{"compound": "the reaction CHCHCHCHCH* → CHCHCHCH* + CH* on Si-terminated hexagonal MoSi2(10-11)", "method": "rev-vdW-DF2", "remark": "this method missed its lab check", "E_TS − E_IS, with the adsorbed reactant as initial state [eV]": 1.11}
{"compound": "TiSi2(131) surface step CH2NH(ad) → CH2N(ad) + H(ad) (Strukturbericht C54, Si/Ti-terminated, cell edges a < b < c)", "method": "optB88-vdW//rev-vdW-DF2", "remark": "the same calculation in rev-vdW-DF2 missed its lab check", "E_TS − E_IS, with the adsorbed reactant as initial state [eV]": 1.44, "transition-state energy referenced to the vapor-phase reactant [eV]": -0.79}
{"compound": "Mo–N bond scission of MoN* to Mo* + N* over Mo(111)", "method": "r2SCAN+rVV10//rev-vdW-DF2", "remark": "the same calculation in rev-vdW-DF2 missed its lab check", "E_TS − E_IS, with the adsorbed reactant as initial state [eV]": 0.87}
{"compound": "CH3CH(CH2)NCHCHNCH(CH3)CH3* → CH3CH(CH3)NCHCHNC(CH2)CH3* + H* step on the Ni-terminated δ-Ni2Si(100) slab (axes b < a < c)", "method": "r2SCAN+rVV10//rev-vdW-DF2", "remark": "the same calculation in rev-vdW-DF2 missed its lab check", "E_TS − E_IS, with the adsorbed reactant as initial state [eV]": 0.56}
{"compound": "surface reaction CH3C(C)C(CH)CH3_ads → CH3C(C)C(C)CH3_ads + H_ads on single-crystal Ru(0001)", "method": "r2SCAN+rVV10//rev-vdW-DF2", "remark": "the same calculation in rev-vdW-DF2 missed its lab check", "E_TS − E_IS, with the adsorbed reactant as initial state [eV]": 0.31}
{"compound": "elementary step Al(CH3)3Br* + * → Al(CH3)2Br* + CH3* on W(110)", "method": "optB88-vdW//rev-vdW-DF2", "remark": "the same calculation in rev-vdW-DF2 missed its lab check; a bond is so stretched that an adsorbate may be little more than its pieces; a reactant or product has no intact minimum", "E_TS − E_IS, with the adsorbed reactant as initial state [eV]": 0.04}
{"compound": "dissociation of adsorbed NH3 into adsorbed NH2 and H on the Ir(111) surface precovered with 1.2 MeCp ligands per nm²", "system": "supercell area of 1.61 nm²", "method": "RPBE//rev-vdW-DF2", "E_TS − E_IS, with the adsorbed reactant as initial state [eV]": 1.29, "activation barrier for the back reaction starting from separately adsorbed products [eV]": 0.81}
{"compound": "reaction Rh(cyclo[CCH2CH2CHCHCH2CH2CH])(EtCp)* → Rh(EtCp)* + cyclo[CCH2CH2CHCHCH2CH2CH]* on Rh(211)", "method": "optB88-vdW//rev-vdW-DF2", "remark": "the same calculation in rev-vdW-DF2 missed its lab check; the saddle is mainly another motion than the bond's breaking", "E_TS − E_IS, with the adsorbed reactant as initial state [eV]": 0.41}